Simulation summary

- Ga4N2PSb (space group Amm2): hybrid DFT (HSE06) computed band-gap energy 0.00 eV
- monoclinic SrLaAsSe (space group C2): PET-MAD-S 1.6+D3(BJ) (machine-learned potential) E$_{form}$ -2.08 eV atom⁻¹